Calculations on an O vacancy with 2 N in place of 2 O beside it near the interface of orthorhombic Hf0.5Zr0.5O2(100) on amorphous Al2O3 (0.7 Å into the amorphous Al2O3 from interface 1) with HSE06 (remark: one site in one model; shallow levels aren't counted) yield a favored charge state at E_F = E_V of orthorhombic Hf0.5Zr0.5O2 of 2 e and a most stable charge state for E_F at the conduction band minimum of orthorhombic Hf0.5Zr0.5O2 of -2 e.